First-principles data

HgCN$_{2}$ in R$\bar{3}$m by HSE06 => density 7.031 g/cm³, mean distance to the nearest neighbour 1.530 Å, lattice constant a 3.684 Å, lattice constant c 14.51 Å, mean distance from the Hg site to its 6 nearest neighbours 2.437 Å
SrPtO$_{3}$ in Imma by r2SCAN => volume 12.5 Å³ per atom
Sc$_{3}$HfN$_{4}$ in Cmmm by revTPSS => density of states within about 0.2 eV of the Fermi level 0.141 states/eV per atom
ZnMgPtSb in F$\bar{4}$3m by r2SCAN => density 9.323 g/cm³, mean distance to the nearest neighbour 2.865 Å, lattice constant a 6.616 Å, mean distance from the Zn site to its 8 nearest neighbours 2.865 Å
Y$_{3}$CuO$_{6}$ in P$\bar{1}$ by r²SCAN+D3(BJ)-ATM => computed smallest direct gap 1.334 eV
SrKTlO$_{2}$ in C2/m by MACE-MPA-0+D3(BJ) (machine-learned potential) => formation energy -1.88 eV per atom
Mo$_{2}$Ru$_{3}$Ni in P$\bar{6}$m2 by LDA => formation energy 0.11 eV per atom
V$_{5}$Al in Cmmm, under an applied pressure of 15 GPa by HISS (remark: without LO-TO splitting) => highest zone-center phonon frequency 440 cm⁻¹
GeSi4C in Imm2 by vdW-DF3-opt1 => formation energy 0.29 eV per atom
ordered Hf$_{0.5}$Zr$_{0.5}$Zn in P4/mmm by HISS => computed band gap 0.00 eV
ordered Hf$_{0.5}$Ti$_{0.5}$Ru in Fm$\bar{3}$m, biaxial ε$_{∥}$ = -1.2%, (001) plane by LDA => density of states within about 0.2 eV of the Fermi level 0.232 states/eV per atom, mean Fermi velocity 4.409 10⁵ m/s
Cu$_{4}$P in I4/m by MACE-MPA-0 (machine-learned potential) (remark: without LO-TO splitting) => highest zone-center phonon frequency 210 cm⁻¹